First-principles data

formula & space group & case & theory & remark & result \\
\hline
V5Cr3 & P4/mmm & +2% uniaxial strain along [110] & GGA-PBEsol & doubtful: two programs disagree under PBEsol & power reflection coefficient at 589 nm 60.53 %; 589 nm refractive index 4.035; optical constant k at λ = 589 nm 3.942; 193 nm refractive index 0.676; optical constant k at λ = 193 nm 2.293 \\
Rb4AgI5 & Immm & - & PET-OMat-S+D3(BJ) (machine-learned potential) & - & ΔE_f -1.4 eV atom⁻¹ \\